Calculated properties

Task: estimate the optB86b-vdW result for Hf2Zr2CN3 (space group P-3m1).
Answer: computed band gap 0.00 eV

Task: estimate the GFN1-xTB (tight binding) result for Ti6SeO5 (space group P-62m) ((10-10) in-plane biaxial strain of -2%).
Answer: computed band gap 0.00 eV

Q: What does optB88-vdW give for Al3Rh2Mn (space group P4/mmm) ((001) in-plane biaxial strain of +0.75%)?
A: The net magnetic moment is 0.35 μB/atom.

Q: What does DFT (PBEsol) give for MgLaAgP2 (space group P3m1) (on the lattice of MgLaAuP2)?
A: The computed smallest direct gap is 1.349 eV.

Task: estimate the r2SCAN meta-GGA result for Cu2Ta (space group Immm).
Answer: density 12.45 g/cm³, mean distance to the nearest neighbour 2.591 Å, lattice constant a 2.661 Å, lattice constant b 3.939 Å, lattice constant c 7.842 Å and mean distance from the Cu site to its 12 nearest neighbours 2.686 Å

Q: What does PET-OMAD-S (machine-learned potential) give for CuPtMo (space group P-6m2)?
A: The elastic constant C44 is 61.49 GPa, the Poisson's ratio (Hill average) is 0.333, the longitudinal speed of sound in a polycrystal is 5.103 km/s, the transverse speed of sound in a polycrystal is 2.553 km/s and the elastic Debye temperature is 355.0 K.

Task: estimate the r²SCAN+rVV10 result for PbSnSeTe (space group P4/nmm).
Answer: volume 30.3 Å³/atom

Q: What does BEEF-vdW give for CuCdAu2Sc2 (space group I4/mmm)?
A: The formation energy is -0.48 eV/atom.

Q: What does HSE06+D3(BJ) give for TeSe2 (space group Cmmm)?
A: The density of states within about 0.2 eV of the Fermi level is 0.455 states/eV per atom and the mean Fermi velocity is 4.608 10⁵ m/s.

Task: estimate the DFT (PBEsol) result for Cu2RuTi (space group P4/mmm).
Answer: resistivity times mean free path, ρλ (mean over directions) 34.95 10⁻¹⁶ Ω m², resistivity times mean free path, ρλ (in the basal plane) 38.82 10⁻¹⁶ Ω m², resistivity times mean free path, ρλ (along c) 29.15 10⁻¹⁶ Ω m², Poisson's ratio (Hill average) 0.312, longitudinal speed of sound in a polycrystal 5.912 km/s and transverse speed of sound in a polycrystal 3.091 km/s

Task: estimate the DFT (PBEsol) result for AuMoZr2 (space group Fm-3m) (under biaxial strain of +3% in the (001) plane, other dimensions fixed) (remark: without LO-TO splitting).
Answer: highest zone-center phonon frequency 183 cm-1

Task: estimate the DFT (PBEsol) result for Sn3Ge3SeSTe4 (space group Cm) (remark: doubtful: the cells may differ in a second way, such as a distortion that only some of them made, so their differences needn't come from the stated change).
Answer: highest zone-centre vibration of the computed cell 193.0 cm⁻¹ and energy of mixing from Sn3Ge3Se2Te4 and Sn3Ge3S2Te4 in the Cm structure 1.039 meV/atom

Task: estimate the TPSS result for Th2SiGeSe2 (space group Immm).
Answer: density of states within about 0.4 eV of the Fermi level 0.218 states/eV per atom

Experimentally, Pt2Sr (Fd-3m) has a band gap of 0 eV (C15, a metal, no gap).
Task: estimate the HSE12s result for MgCu2-type Pt2Sr.
Answer: computed band gap 0.00 eV

Task: estimate the r²SCAN+D4 result for GaInCdSe2Te2 (space group C2).
Answer: lowest optical phonon at the zone centre (negative if imaginary) 49.26 cm⁻¹, mean electronic relative permittivity 7.449 and long-wavelength refractive index (mean over directions) 2.729

Task: estimate the PET-OMAD-S (machine-learned potential) result for Zn2Hg2CdS5 (space group Imm2).
Answer: formation energy -0.52 eV/atom